DFT results

optB88-vdW//r²SCAN+rVV10 gives the reaction [C4H9O3P]H* + MoCl5 → [C4H9O3P]MoCl4* + HCl at a full inhibitor layer of butylphosphonic acid (bound by BuPO3H2 + OH* → PC4H10O3* + H2O; 5.6 per nm²) on Cu2O(100) with 5.6 bridging OH/nm² (model of native copper oxide) (in-plane cell area 1.43 nm²) (remark: not checked against measurements; from a constrained structure, not a true saddle) a transition-state energy (relative to the separated reactants) of 4.35 eV.
rev-vdW-DF2//r²SCAN+rVV10 predicts that the reaction O-SiMe2(NMe2)* + O3 → O-SiMe(NMe2)(CH2-OOOH)* (oxidant's insertion; following O-H* + SiMe2(NMe2)2 → O-SiMe2(NMe2)* + HNMe2; the grafted Si is bonded to one O of the surface) on silanol-terminated SiO2(101) in the α-cristobalite structure, α_OH = 4.9 OH/nm² (single silanols only) (in-plane supercell area 1.63 nm²) (remark: not checked against measurements; one determinant describes ozone poorly) has a transition-state energy (relative to the separated reactants) of 0.61 eV and a reverse barrier of 2.08 eV.
HSE06-D3(BJ)//r²SCAN+rVV10 gives the reaction [C2H3O2]* + MoO2(acac)2 → acac* + [C2H3O2]MoO2(acac) (MoO2(acac)2 = bis(acetylacetonato)dioxomolybdenum) at a full inhibitor layer of acetic acid (bound by AcOH + NH2* → C2H3O2* + NH3; 4.3 per nm²) on a-Si3N4 with 4.3 NH2/nm² and 4.3 NH/nm² (in-plane cell area 1.16 nm²) (remark: not checked against measurements; a higher saddle may lie on the way; from a constrained structure, not a true saddle; its edge-sharing tetrahedra may be unusually reactive; one patch of a glass that a learned potential made; the slab has a lower form) a transition-state energy (relative to the separated reactants) of 2.35 eV and an activation barrier (from the adsorbed state) of 3.46 eV.
optB88-vdW//r²SCAN+rVV10 gives the reaction [C4H9S]* + MoO2(acac)2 → acac* + [C4H9S]MoO2(acac) (MoO2(acac)2 = bis(acetylacetonato)dioxomolybdenum) at a full inhibitor layer of butanethiol (bound by BuSH → C4H9S* + ½ H2; 5.9 per nm²) on bare Mo(110) (1.54 nm² cell) (remark: not checked against measurements; a structure isn't fully relaxed; from a constrained structure, not a true saddle; its electronic state is in doubt) a transition-state energy (relative to the separated reactants) of 6.28 eV and an activation barrier (from the adsorbed state) of 7.22 eV.
HSE06-D3(BJ)//r²SCAN+rVV10 predicts that the reaction O-H* + MoOCl4 → O-MoOCl3* + HCl at a full inhibitor layer of ethanol (bound by EtOH + OH* → C2H5O* + H2O; 5.4 per nm²) on a-Al2O3 with a surface OH coverage of 7.2 per nm² (in-plane cell area 1.11 nm²) (remark: not checked against measurements; an unconfirmed saddle; one patch of a glass that a learned potential made; the slab has a lower form) has a transition-state energy (relative to the separated reactants) of -0.01 eV, an activation barrier (from the adsorbed state) of 0.52 eV and a shift of the transition-state energy by the inhibitor (inhibited less uninhibited surface, each at its best site) of 1.37 eV.
rev-vdW-DF2//r²SCAN+rVV10 predicts that the reaction O-H* + MoO2Cl2 → O-MoO2Cl* + HCl at a full inhibitor layer of (dimethylamino)trimethylsilane (bound by SiMe3(NMe2) + H* → SiC3H9* + C2H7N; 2.7 per nm²) on amorphous MoO3 with 4.1 OH/nm² (model of the native oxide on Mo) (in-plane cell area 1.46 nm²) (remark: not checked against measurements; a surface atom is drawn up, over an unknown barrier; from a constrained structure, not a true saddle; one patch of a glass that a learned potential made; the products lie above the transition state) has a transition-state energy (relative to the separated reactants) of 0.00 eV and a shift of the transition-state energy by the inhibitor (inhibited less uninhibited surface, each at its best site) of -0.16 eV.
HSE06-D3(BJ)//r²SCAN+rVV10 predicts that the reaction O-H* + MoCl5 → O-MoCl4* + HCl at a full inhibitor layer of acetylacetone (enol) (bound by Hacac + OH* → C5H7O2* + H2O; 3.1 per nm²), less one molecule per cell, on a-Ta2O5 with a surface OH coverage of 4.7 per nm² (in-plane cell area 1.27 nm²) (remark: not checked against measurements; one patch of a glass that a learned potential made; the slab has a lower form) has a transition-state energy (relative to the separated reactants) of -0.91 eV, an activation barrier (from the adsorbed state) of 0.65 eV, a shift of the transition-state energy by the inhibitor (inhibited less uninhibited surface, each at its best site) of 1.54 eV, a reaction energy (from the separated reactants to the adsorbed products) of -2.02 eV and a reaction energy (from the separated reactants to the separated products) of -1.65 eV.
r²SCAN+rVV10 predicts that the reaction Nb-O + H2O → Nb-OH + H-O of one molecule with one Nb-O bond in glassy Nb2O5 (minimum from a search over such bonds) (remark: barely checked against measurements; a learned potential made the glass; probably about 0.2 eV too low, to judge by coupled cluster on molecules; the search is unsure in glasses with a metal; the molecule may have easier ways to react; the attacked bond doesn't fully break) has a transition-state energy (relative to the free gas and the empty glass) of -0.42 eV.